Simulation summary

Calculations on one-OH-one-H-per-dimer Si(100)-(2×1) with all OH on the same side of the row, after 0.8 nm⁻² of the OH is displaced by F (1.18 nm² cell) with r²SCAN+rVV10 (remark: from a provisional projection) yield a baseline mean ICOHP per surviving Si–Si back bond, prior to modification, surface Si that goes on to bond 1 added F of -5.41 eV and a back-bond strength as mean ICOHP after modification, intact Si–Si bonds of surface Si bonded to 1 added F of -5.48 eV.
With r²SCAN+rVV10, we obtain for α-cristobalite SiO$_2$(101) precovered with 4.9 F/nm², with a further 3.7 HF/nm² adsorbed (1.63 nm² cell) (remark: a rebuilt layer, which a real surface needn't reach; from a provisional projection) an initial-state average ICOHP of the back bonds to Si left unbroken, for surface O that gains 1 added H neighbours of -9.09 eV and a ⟨ICOHP⟩ of intact O–Si backbonds, after modification, surface O with 1 added H of -9.44 eV.